DFT results

r²SCAN gives monoclinic BiAuOSe (#4) a B$_{0}$ of 20 GPa. r2SCAN+rVV10 predicts that cubic Rb$_{2}$LiLuBr$_{6}$ (#225) has a B$_{0}$ of 23 GPa. r²SCAN gives Li4Nd3Ge4 (Immm) a B$_{0}$ of 61 GPa. When H2O (hexagonal ice, P63/mmc) is measured, the bulk modulus is 8.73 GPa (270 K, adiabatic, isotropic average). r2SCAN+rVV10 predicts that ice XI (water) has a B$_{0}$ of 15 GPa.